DFT results

[MS-PBEl] SnTe3 (space group #123), (110) slab, 12.6-Å-thick slab (remark: doubtful): work function = 4.38 eV
[DFT-PBEsol] Ag7Cu3 (space group #99), (110) slab, 6.0-Å-thick slab: work function = 4.58 eV
[optB86b-vdW] PdCuSn (space group #139), (001) slab, 13.5-Å-thick slab: work function = 4.71 eV
[DFT-r2SCAN] YSn3, (111) surface slab, film thickness ~11 Å: work function = 3.89 eV
[DFT (LDA)] CaAg2Ga (space group Pnma), (100) surface, 11.6 Å film: work function = 3.01 eV
[DFT-PBEsol] HfCuGe2 (space group #129), (101) slab, 10.4-Å-thick slab: work function = 4.88 eV
[DFT-HSE06] Pd2Au2Ag3 (space group #12), (110) slab, 11.0-Å-thick slab: work function = 4.67 eV
[r²SCAN+SOC] Y3PdAg2 (space group #123), (110) slab, 7.5-Å-thick slab: work function = 3.26 eV
[r²SCAN+SOC] MgAu5Cu4 (space group P4/mmm), (101) surface, 12.4 Å film: work function = 4.50 eV
[HSE12s] ScZr2Ni2 (space group #127), (100) slab, 7.3-Å-thick slab: work function = 3.81 eV
[DFT-PBEsol] Hf4GaGeC2 (space group #187), (11-20) slab, 8.2-Å-thick slab: work function = 3.43 eV
[DFT (LDA)] RuRhAlSi (space group F-43m), (110) surface, 6.2 Å film: work function = 5.09 eV
[AM05] Sc2FeCo3, (10-10) surface slab, with a thickness of about 8 Å, orientation given in the ordered crystal's own axes: work function = 2.91 eV
[r²SCAN+SOC] AgZn4 (space group #12), (001) slab, 11.0-Å-thick slab: work function = 4.16 eV
[DFT-r2SCAN] Ta3CSe3 (space group #148), freestanding sheet, 1-layer: work function = 4.80 eV
[DFT-r2SCAN] Mg4La2NiAu (space group #38), (010) slab, 11.0-Å-thick slab: work function = 3.20 eV